Computed values

formula  symmetry  method  remark  result
ordered Mg0.4Zn0.6  Cmce  r2SCAN  -  volume-normalized absorption cross section of a small nanosphere in water (400–700 nm) 8.1 μm²/μm³; volume-normalized absorption cross section of a small nanosphere in water (700–1350 nm) 2.5 μm²/μm³
Y5Ru  C2/m  r2SCAN  metallic, and in good metals electrons carry most of the heat  K/G 1.76; compressional wave velocity 4.03 km s⁻¹; v_t 2.29 km s⁻¹; average sound speed v_avg 2.55 km s⁻¹; Debye temperature (Θ_D) 247 K; minimum lattice thermal conductivity κ_min 0.51 W/(m K)
CaYAuSn  F-43m  r2SCAN  -  volume-normalized absorption cross section of a small nanosphere in water (400–700 nm) 17 μm²/μm³; volume-normalized absorption cross section of a small nanosphere in water (700–1350 nm) 7.1 μm²/μm³
C15H12N2O  P-1  HSE06  -  calculated smallest direct gap 3.49 eV; calculated band gap including spin-orbit coupling 3.49 eV